DFT results

InGaZnO₄ (amorphous, quench rate = 270 K/ps), O atom (bonded to 2 In and 1 Ga at 1.81 to 2.09 Å), defect-free quenched configuration #4 by r2SCAN with semicore states (remark: such values missed their lab check; a learned potential made the glass) → ¹⁷O NMR quadrupolar coupling parameter C_Q 4.43 MHz